First-principles data

Crystal; Symmetry; Case; Method; Remark; Result; lab value
Th2N2S; P-3m1; -; r2SCAN meta-GGA; -; "mass per unit volume 8.96 g/cc; energy above the convex hull of competing phases -290 meV/atom; E_coh 7.16 eV/atom"; density 9.04 g/cm³ (Ce2O2S type, X-ray density, X-ray diffraction)
NiAs-type SnCu; -; -; linear response in PBEsol; -; electron-phonon coupling strength 0.32; -
tetragonal Ba2TeO5; P4/mmm; -; HSE06 hybrid DFT; -; net magnetic moment μ 0.00 Bohr magnetons per atom; -
cubic NaHoIn6 intermetallic; Fm-3m; -; PBEsol, Reuss's bound at 300 K; -; BR (300 K, PBEsol) 45 GPa; -
hexagonal BaCd5 intermetallic; P6/mmm; -; DFT (PBEsol); -; V/N 25.3 Å3/atom; -
spinel hafnium(IV) nitride; -; -; r2SCAN meta-GGA; -; "mass per unit volume 10.63 g/cc; energy above the convex hull of competing phases 18 meV/atom; E_coh 7.32 eV/atom"; Hf3N4 (cubic (c-Hf3N4), I-43d): density 13.06 g/cm³
orthorhombic PrO4N; Pcca; -; r²SCAN+rVV10; -; mass per unit volume 4.87 g/cc; -
orthorhombic HfPdAu2 intermetallic; Pmn21; element: Au; PBEsol, harmonic; -; single-axis r.m.s. vibration amplitude of gold at 298 K calculated with the PBEsol functional 0.071 Å; -
orthorhombic Na3TaO4 (sodium orthotantalate); Pmn21; -; r2SCAN meta-GGA; -; V/N 15.7 Å3/atom; -
cubic titanium indium selenide (Ti6InSe); Pm-3; -; r2SCAN meta-GGA; -; "mass per unit volume 5.83 g/cc; E_coh 4.42 eV/atom; DOS(EF) 1.082 per eV per atom"; -
tetragonal Th2SiN2; I4/mmm; -; r2SCAN meta-GGA; the magnetic order is undecided; net magnetic moment μ 0.00 Bohr magnetons per atom; -
cubic titanium platinum silicide (TiPtSi); F-43m; temperature: 300; Boltzmann equation in PET-MAD (on a structure that the potential relaxed and DFT didn't); -; "direction-averaged lattice thermal conductivity at 300 K from the phonon BTE with a machine-learning interatomic potential 38.70 W/(m·K); highest principal lattice thermal conductivity at 300 K from the Peierls–Boltzmann equation with a machine-learned force field 38.70 W/(m·K); κL along the lowest-κ direction at 300 K (MLIP, BTE) 38.7 W/(m·K); max-to-min anisotropy ratio of the phonon thermal conductivity at 300 K from BTE calculations with a machine-learned force field 1.00; mean phonon thermal conductivity κph at 300 K for isotopically pure material (Boltzmann transport, machine-learned force field) 40.10 W/(m·K); mean relative phonon linewidth at 300 K (BTE, machine-learning potential) 0.4 %"; -
orthorhombic lithium palladium hydride (Li2PdH4); Cmce; -; r²SCAN+rVV10; -; "mass per unit volume 3.29 g/cc; energy above the convex hull of competing phases 14 meV/atom; E_coh 2.78 eV/atom"; -
Li2PbSn2; P4/mmm; -; r²SCAN, from the optical spectrum; -; intraband plasma energy ħω_p 8.23 eV; -
tetragonal indium selenide (In2Se5); I4/m; temperature: 300; Boltzmann equation in PET-MAD, on a structure that the potential relaxed and DFT didn't; -; "proportion of lattice thermal conductivity due to interband phonon tunnelling at 300 K (Boltzmann transport, machine-learned interatomic potential) 6 %; fractional four-phonon scattering rate Γ4/Γ_tot of heat-carrying phonons at 300 K from the Boltzmann transport equation (BTE) using an ML interatomic potential 15 %; cutoff MFP giving half of the total lattice thermal conductivity at 300 K by the BTE with a machine-learned force field 31.5 nm"; -
rhombohedral AlLi4H3O2; R-3m; -; HSE06 hybrid DFT; -; calculated energy gap 4.70 eV; -